Simulation summary

rev-vdW-DF2//r²SCAN+rVV10 predicts that the reaction O-H* + (O)2WF4* → (O)3WF3* + HF (later ligand exchange; following O-H* + WF6 → O-WF5* + HF and then O-H* + O-WF5* → (O)2WF4* + HF; the grafted W is bonded to two O of the surface) on amorphous SiO₂ with 4.1×10¹⁴ OH/cm² (surface cell area 1.45 nm²) (remark: not checked against measurements; includes a rearrangement after desorption; may be largely strain; one patch of a glass that a learned potential made) has an E_des of the gaseous product of -0.90 eV.